{"compound": "bixbyite In2O3", "space_group": "Ia-3", "system": "vacancy of O next to interstitial H, net spin 1 μB at charge +2 and 0 μB at charge +1, in a metastable form at charge +1", "method": "HISS", "remark": "one charge is never the lowest (negative U); the pair isn't bound at some charges", "ΔQ (+2/+1) [amu^½ Å]": 3.36, "max. atomic displacement, +2/+1 [Å]": 0.19}
{"compound": "gaseous CdH2", "system": "name: cadmium dihydride", "method": "binary-encounter-Bethe (BEB) theory on Hartree-Fock orbitals with an ωB97M-V threshold", "remark": "not checked against measurements", "total electron-impact ionization cross section at 12 eV [Å²]": 0.267, "total electron-impact ionization cross section at 15 eV [Å²]": 1.08, "total electron-impact ionization cross section at 20 eV [Å²]": 2.11, "total electron-impact ionization cross section at 30 eV [Å²]": 3.67, "total electron-impact ionization cross section at 50 eV [Å²]": 4.86, "total electron-impact ionization cross section at 70 eV [Å²]": 5.10}
{"compound": "bare W(110)", "system": "reaction Mo(PhEt)2 → C16H19Mo* + H* (by C-H scission; Mo(PhEt)2 = bis(ethylbenzene)molybdenum) at a full inhibitor layer of (dimethylamino)trimethylsilane (bound by SiMe3(NMe2) → SiC5H14N* + ½ H2; 2.0 per nm²), 1.48 nm² cell, gas at 10 Pa", "method": "transition-state theory on rev-vdW-DF2//r²SCAN+rVV10", "remark": "not checked against measurements; an unconfirmed saddle; other bonds change too; the inhibitors move aside, over an unknown barrier; with estimated vibrations", "Arrhenius activation energy of the reaction from the adsorbed state at 250 °C [eV]": 1.30, "log10 of the rate constant from the adsorbed state in s⁻¹ at 250 °C": -0.9, "log10(k_−1/s⁻¹) for the reverse step at 250 °C": 9.0}
{"compound": "wurtzite BeO", "space_group": "P63mc, #186", "system": "Be-site Ge", "method": "DFT-HSE06", "nearest-neighbour Ge–O distance, charge state -2 [Å]": 2.04, "Ge dopant offset from the lattice site at q = -2 [Å]": 0.33, "nearest-neighbour Ge–O distance, charge state -4 [Å]": 1.97, "Ge dopant offset from the lattice site at q = -4 [Å]": 0.44}
{"compound": "gas-phase dissociative electron attachment e⁻ + GaMe2(OCH2CF3) → GaMe(OCH2CF3) + CH3⁻", "method": "ωB97M-V//ωB97X-D3(BJ)", "remark": "not checked against measurements", "thermochemical threshold at 0 K [eV]": 3.19}
{"compound": "chlorine incorporated in place of oxygen in an amorphous In-Ga-O network (In-to-Ga ratio of 1 to 1)", "system": "at an O site originally bonded to Ga at 1.85 Å, Ga at 1.88 Å, Ga at 2.04 Å, Fermi level at the conduction band minimum, against ½Cl2 and ½O2", "method": "DFT-HSE06", "remark": "a learned potential made the glass; not checked against measurements; one site in one model", "defect formation energy E^f[X^q] for q = +1 [eV]": 2.22}
{"compound": "Cl⁻ formation from gaseous Hf(SiCl3)Cl3 by electron-induced ion-pair dissociation, leaving a rearranged Hf(SiCl3)Cl2⁺ fragment", "method": "PBE0-D3(BJ)//ωB97X-D3(BJ)", "remark": "not checked against measurements", "thermochemical threshold at 0 K [eV]": 7.98}
{"compound": "ZrB2", "space_group": "P6/mmm, #191", "system": "W interstitial migration", "method": "optB86b-vdW on r²SCAN geometries", "remark": "not checked against measurements", "E_int − E_min, with E_int for the true interstitial and E_min for the lowest-energy form, on a host site [eV]": 0.34}